Simulation summary

crystal & system & method & remark & theoretical band gap [eV] \\
\hline
(110)-oriented SrTiO$_{3}$/SrZrO$_{3}$ perovskite superlattice & Pc phase at zero stress, repeating sequence of 2 and 2 cation layers & HSE06 on r2SCAN+rVV10 geometries & not checked against measurements & 4.2 \\